DFT results

At the r²SCAN+rVV10 level, CF adsorbed on bare monoclinic ZrO2(-111) (coverage 0.75 per nm², reacted: split into C (on O and Zr) and F (on Zr), 1 C-F bond opened) (remark: not checked against measurements; other products may be lower) shows a reactive adsorption energy relative to the gas-phase molecule (negative = exothermic) of -4.04 eV.